Simulation summary

According to PW6B95-D3(BJ)//ωB97X-D3(BJ), the formation of MoO₂Cl and SiH₃Cl from MoO₂Cl₂ and SiH₃ via gas-phase abstraction (remark: the same calculation in ωB97M-V missed its lab check on transition metals' reaction enthalpies) has a ΔH of reaction at 298 K of -44.9 kJ/mol.

According to HSE06 ΔSCF on r2SCAN+rVV10 geometries, a surface O atom (bonded to Si, and to B of the adsorbate; accepting an H bond from O; 0.7 Å below the adsorbate-free surface's top heavy atom) beside reacted BH3 (split into BH2 (on O) and H (on Si)) on amorphous SiO₂ with a surface OH density of 4.1 nm⁻² (θ = 0.69 nm⁻²) (remark: its lab check passed, but had no case like this; one small patch, and a learned potential made the glass; the surface is metastable, as it has a lower form; other products may be lower) has an O 1s BE (vs. E_vac of the adsorbate-free surface, one-point calibration to experiment) of 538.88 eV and an O 1s CLS relative to the substrate component of 0.71 eV.

At the DFT-HSE06 level, interstitial C in ferroelectric LiTaO3 (R3c) (with the pure elements as reservoirs) (remark: a lower state may be missing; not checked against measurements) shows a charge-state -2 formation energy (E_F at the VB maximum) of 14.27 eV.

According to PBEsol on r2SCAN+rVV10 geometries, an isolated slab with 6 metal-atom layers built from bulk ferroelectric Pca21 Hf₀.₅Zr₀.₅O₂ in the (001) orientation (slab with 3 H₂O taken up per side in a 26 Å² cell, c as the polar axis, Hf planes alternating with Zr planes, positive/negative faces defined as cut) (remark: the same calculation in r2SCAN+rVV10 missed its lab check; the film left that phase as it relaxed, and what it became depends on the search; rough, as the bare film leaves this phase) has a binding energy per adsorbed H₂O relative to the pristine film (negative for favorable binding) of -1.096 eV.

At the HSE06 (relaxed in HSE06) level, interstitial O in amorphous Ga-Zn oxide (Ga:Zn = 5:1) (at a site where it rests at charge 0 as a peroxide ion, with O bonded to Ga at 1.93 Å, Ga at 1.95 Å, and O bonded to Ga at 2.02 Å, Ga at 2.04 Å) (remark: a learned potential made the glass; not checked against measurements, and a related check on crystals missed; the RPA puts such levels lower in energy; one site in one model; includes a lasting rearrangement of the glass) shows a trap depth E_c − E_t (0/2-) of 1.77 eV.

At the HSE06 on r2SCAN+rVV10 geometries level, P21/c ZrO₂ co-doped with 3.12% Al and 3.12% Gd on the cation sublattice, charge-compensated by vacancies on 1.56% of O sites (fully relaxed Zr₃₀AlGdO₆₃ supercell, one special quasi-random structure) (remark: not checked against measurements; 4f levels left out) shows a calculated band gap (counting any defect levels) of 5.28 eV.

According to r2SCAN ΔSCF on r2SCAN+rVV10 geometries, an N atom (in C2H6N; bonded to 2 C, and to Ga of the surface) of the adsorbed product of the step SiMe3(NMe2) → SiMe3* + NMe2* on clean (10-10)-oriented GaN surface (θ = 1.01 nm⁻²) (remark: not checked against measurements; the product may have lower forms) has an E_B(N 1s) − E_B(N 1s of N bonded to 2 C and one Si in SiMe3(NMe2) gas) of -1.47 eV, an initial-state N 1s binding-energy shift vs. N bound to 2 C and Si in gas-phase (dimethylamino)trimethylsilane (DMATMS) of 0.18 eV and an electronic relaxation component of the N 1s core-electron binding energy (CEBE) shift from N coordinated by 2 C and one Si in gas-phase N,N-dimethyltrimethylsilylamine of -1.65 eV.

At the DFT (LDA) level, rutile TiO2 with 2 Al for Ti and 1 O vacancy in 8 formula units (lowest arrangement found, (101) film clamped to the lattice of IrO2, space group P1, the ideal rutile cell's axes, single domain at 0 K and fixed strain) (remark: the same calculation in r2SCAN+rVV10 missed its lab check; undoped rutile TiO2 comes out much too soft) shows an out-of-plane dielectric constant between fields of ±1 MV/cm of 59.4, an out-of-plane induced polarization at 1 MV/cm (stiffer sense) of 5.09 μC/cm2 and an energy-storage density W at 1 MV/cm normal to the film in the stiffer sense of 2.50 J/cm³.